Calculated properties

Crystal & Symmetry & System & Functional & Remark & Surface formation energy [J/m²] \\
\hline
SnPbSe$_{2}$ & P4/nmm & (100) slab, 8.5 Å thin film & DFT (PBEsol) & - & 0.33 \\
NiCoSi & Pnma & (110) slab, 7.3 Å thin film & r2SCAN meta-GGA & - & 2.19 \\
SnNiMn & P6$_{3}$/mmc & (11$\bar{2}$0) slab, 6.5 Å thin film & r2SCAN meta-GGA & - & 1.20 \\
ScNiGa2 & Cmcm & (001) surface, 12.8 Å film & BEEF-vdW & doubtful: it includes the strain energy of another functional's geometry & 1.61 \\
CuInSn & P42/mmc & (101) surface, 14.6 Å film & HSE12 & doubtful: it includes the strain energy of another functional's geometry & 0.63 \\
Y3PdIn2Al3 & P-62m & (10-10) surface, 6.2 Å film & DFT (PBEsol) & - & 1.33 \\
distrontium cerium oxide & Pbam & (100) slab, 15.2 Å thin film & r2SCAN+D3(BJ) & doubtful: it includes the strain energy of another functional's geometry & 1.39 \\
InCuO$_{3}$ & R3m & (11$\bar{2}$0) slab, 10.2 Å thin film & r2SCAN meta-GGA & doubtful: the cells may differ in a second way, such as a distortion that only some of them made, so their differences needn't come from the stated change & 0.78 \\
Sn$_{2}$NiPd & P$\bar{3}$m1 & (10$\bar{1}$0) slab, 10.4 Å thin film & SevenNet-0 (machine-learned potential) & - & 0.71 \\
Sn$_{2}$AuPd$_{8}$ & C2/m & (001) slab, 12.1 Å thin film & DFT-LDA & doubtful: it includes the strain energy of another functional's geometry & 1.73 \\
TiZrAs & I4/mmm & (100) slab, 7.5 Å thin film & DFT (PBEsol) & - & 2.09 \\
Ag$_{4}$Lu & I4/m & (101) slab, 10.5 Å thin film & r2SCAN+SOC & doubtful: it includes the strain energy of another functional's geometry & 1.38 \\